At the DFT (r2SCAN) level, a Pt substitutional on Be (Pt_Be) in wurtzite beryllia (remark: this charge state isn't settled) shows a r_min(Pt–O), charge state q = +2 of 1.95 angstrom, an off-center displacement of Pt (charge state +2) of 0.22 angstrom, a r_min(Pt–O), charge state q = 0 of 2.03 angstrom and an off-center displacement of Pt (charge state 0) of 0.19 angstrom.